Computed values

crystal; case; method; remark; Bader charge on the adsorbate (net) [e]; change in work function due to adsorption [eV]; highest unscaled harmonic adsorbate frequency ω_max [1/cm]
CH2OH on Mo(110) precovered with 1.7 ethylbenzene molecules per nm²; 1.75 nm² cell, PhEt: ethylbenzene; rev-vdW-DF2; the search may have missed a lower arrangement of the layer; -0.57; -0.10; 3511
NH2 adsorbed on Ru(0001) precovered with 2.0 tmm per nm²; 1.02 nm² cell, tmm: trimethylenemethane; rev-vdW-DF2; -; -0.35; -0.27; 3403